NaSr2AsO in P4/mmm / GGA-PBEsol / Debye temperature ΘD from the average sound velocity 358.9 K